{"compound": "KRhS2", "space_group": "No. 166", "method": "HSE06", "volume [Å³ per atom]": 23.3}
{"compound": "Al4Se3S3", "space_group": "Cm", "system": "+1% uniaxial strain along [001]", "method": "evGW0@PBEsol", "computed smallest direct gap [eV]": 2.708}
{"compound": "ordered Zn0.5Cd0.5Te", "space_group": "No. 115", "system": "4 + 4 superlattice", "method": "GGA-PBEsol", "volume [Å³ per atom]": 30.9}
{"compound": "In2Se", "space_group": "Cmcm", "method": "PET-OMat-S (machine-learned potential)", "formation energy [eV per atom]": -0.31}